Computed values

| compound | symmetry | theory | L* value | color coordinate a* | CIELAB b* | chroma C* |
|---|---|---|---|---|---|---|
| Sr3Cu4Al2 | C2/m | r2SCAN meta-GGA | 85 | -2 | 6 | 6 |